Computed values

Formula & Case & Theory & Highest harmonic wavenumber [cm-1] \\
\hline
aqueous [Pd(OH)4]²⁻ & square planar, singlet & B3LYP-D4/C-PCM with no outer waters & 3794 \\
[La(C$_3$H$_2$O$_4$)(H$_2$O)$_8$]⁺(aq) & capped square antiprismatic, singlet, ligand bound by 1 carboxyl O; ligand, in any protonation state: malonate & B3LYP-D4/C-PCM with no outer waters & 3846 \\
aqueous species V(NH$_3$)(H$_2$O)$_5$³⁺ & oct., spin mult. 3 & B3LYP-D4/C-PCM with no outer waters & 3798 \\
[Fe(S$_2$O$_3$)(H$_2$O)$_5$]⁺(aq) & octahedral, sextet, ligand bound by 1 S; ligand, in any protonation state: thiosulfate & B3LYP-D4/C-PCM with no outer waters & 3814 \\
aqueous [OsO4] & tetrahedral, singlet & B3LYP-D4/C-PCM with no outer waters & 1018 \\
aqueous C$_2$H$_3$O$_3$⁻ ion & singlet, protonated at alcohol O; ligand, in any protonation state: glycolate & B3LYP-D4/C-PCM with no outer waters & 3590 \\
aqueous [Sc(H3SiO4)(H2O)5]²⁺ & octahedral, singlet, ligand bound by 1 O, protonated at O ×3; ligand, in any protonation state: silicate & B3LYP-D4/C-PCM with no outer waters & 3824 \\
[SbF(OH)$_4$]²⁻(aq) & distorted SPY-5, singlet & B3LYP-D4/C-PCM with no outer waters & 3783 \\